{"formula": "Al1 F1 O3 Sr2", "sg": "No. 129", "xc": "r2SCAN", "bulk modulus B [GPa]": 118}
{"formula": "η-phase (Nb3Ni2Si)", "xc": "r2SCAN", "bulk modulus B [GPa]": 199}
{"formula": "Al6 Ca4 O13", "sg": "No. 217", "xc": "r²SCAN+rVV10", "bulk modulus B [GPa]": 103}
{"formula": "Ir2 P2 Tm1", "sg": "No. 129", "xc": "r2SCAN", "bulk modulus B [GPa]": 208}
{"formula": "Co1 La1 N3", "sg": "No. 100", "xc": "r2SCAN", "bulk modulus B [GPa]": 153}
{"formula": "Br9 Nb2 S4 Tl5", "sg": "No. 71", "xc": "r²SCAN+rVV10", "bulk modulus B [GPa]": 24}
{"formula": "As1 P1 Sr3", "sg": "No. 62", "xc": "r2SCAN", "bulk modulus B [GPa]": 40}
{"formula": "Si1 Ti2", "sg": "No. 140", "xc": "r2SCAN", "bulk modulus B [GPa]": 149}
{"formula": "NbV3O8", "sg": "Pmma", "xc": "r²SCAN+U", "bulk modulus B [GPa]": 198}
{"formula": "TlAgO2", "sg": "R-3m", "xc": "r2SCAN", "bulk modulus B [GPa]": 105}
{"formula": "La5 O13 Si3", "sg": "No. 176", "xc": "r2SCAN", "bulk modulus B [GPa]": 126}
{"formula": "zircon-type TmVO4", "xc": "r2SCAN", "bulk modulus B [GPa]": 153}